Calculated properties

formula; space group; case; theory; remark; result
Y2Co3ZnGe4; #21; point defect Sc_Y, 1 of 6 replaced; PET-OMat-S (machine-learned potential); -; substitutional energy 0.6 eV
Mn12Ge5; #155; neutral point defect Mn_Ge (10-fold site), 34 atoms/cell; GGA-PBEsol; doubtful; "mean density of states in a window of roughly ±0.4 eV centred on E_F 1.019 states/eV per atom; spin polarisation near the Fermi level 3.65 %; total spin moment per cell 30.31 μB; largest atomic spin magnetic moment 2.667 μB"
Sc2Rh4Ag2B; #139; -; r²SCAN; -; "calculated density 9.047 g cm⁻³; ⟨d_NN⟩ 2.249 angstrom; lattice parameter a 5.817 angstrom; c-axis length 7.898 angstrom; mean shortest distance from Ag to any other atom 2.153 angstrom"
ordered Sn0.5Si0.25Ge0.25; #186; -; GGA-PBEsol; -; "mean density of states in a window of roughly ±0.4 eV centred on E_F 0.062 states/eV per atom; mixing energy relative to SnGe and SnSi in the P63/mmc structure 4.778 meV per atom"
La4Cu2O; I4/mmm; neutral La vacancy (next to 1 Cu and 1 O), 35-atom cell; HSE; -; mean density of states in a window of roughly ±0.4 eV centred on E_F 0.686 states/eV per atom
La2CoSi2; #12; -; PET-OMat-S (machine-learned potential); -; heat of formation -0.6 eV/atom
MgGa2SiN4; #121; point defect Ge_Ga, 1 of 10 replaced; HSE; -; substitutional energy 3.0 eV
NbMoS2Se2; -; point defect Te_S (next to 1 Mo and 2 Nb) in a sheet, 1 of 12 replaced; GFN1-xTB (tight binding); -; mean density of states in a window of roughly ±0.4 eV centred on E_F 0.616 states/eV per atom
Pb3SSe2; #15; neutral point defect Se_Pb (site 2 of 2), 36 atoms/cell; HSE; -; "average nearest-neighbor outward relaxation at the defect site 0.050 angstrom; largest displacement of a host atom 0.390 angstrom"
Hf2Mo3Cr; R-3m; neutral Mo vacancy, 24-atom cell, from the pure elements; r²SCAN; -; defect formation energy 3.7 eV
double perovskite Sr2YSbO6 (010) surface; -; 11.7-Å-thick slab; GGA-PBEsol; -; surface formation energy 1.3 J/m²
Pb2Sn2SeTe3; C2/m; (010) surface, 11.1 Å film; GGA-PBEsol; doubtful: the gap is so narrow that the bands may be crossed or inverted; calculated direct band gap 0.060 eV
Cd4HgS3Se2 (010) surface; #160; 4.2-Å-thick slab; vdW-DF2; doubtful: it includes the strain energy of another functional's geometry; surface formation energy 0.4 J/m²
NaMnSi2O6 (110) surface; #15; 12.6-Å-thick slab; MACE-MPA-0 (machine-learned potential); -; surface formation energy 0.6 J/m²
Co3Si; #194; point defect Cu_Co, 1 of 18 replaced; r²SCAN; -; substitutional energy 0.3 eV
YNiCuSi2; #119; -; r²SCAN; -; "lattice parameter a 3.958 angstrom; c-axis length 9.675 angstrom; calculated density 5.858 g cm⁻³; ⟨d_NN⟩ 2.471 angstrom; closest atom–atom distance 2.328 angstrom"